Simulation summary

According to r²SCAN with the coupling to phonons, Sr2Cu6P5 (I4/mmm) has a Sommerfeld coefficient γ (r2SCAN, SOC-corrected where applicable) of 7.90 mJ/(mol K²). According to r²SCAN with the coupling to phonons, Sc2Ni2Zn (P4/m) (spin-orbit: if heavy) has a Sommerfeld coefficient γ (r2SCAN, SOC-corrected where applicable) of 11.79 mJ/(mol K²). According to Eliashberg theory (on r²SCAN's linear response, with PBEsol's spin-orbit correction), In3Te4 (No. 12) has a Sommerfeld coefficient γ (r2SCAN, SOC-corrected where applicable) of 5.43 mJ/(mol K²), an anisotropic Eliashberg Tc with the r2SCAN functional (incl. SOC correction, if any) of 0.9 K, an EPC constant λ of 0.55, a superconducting transition temperature from isotropic Eliashberg theory of 0.8 K, a London magnetic penetration depth of the defect-free crystal (r2SCAN plus any SOC correction) of 74 nm and a ξ_0 (clean limit, r2SCAN + any SOC correction) of 857 nm. In the lab, In3Te4 (R-3m) shows a superconducting temperature of 1.25 K. At the r²SCAN with the coupling to phonons level, MgZr4C3 (R-3m) shows a Sommerfeld coefficient γ (r2SCAN, SOC-corrected where applicable) of 5.60 mJ/(mol K²).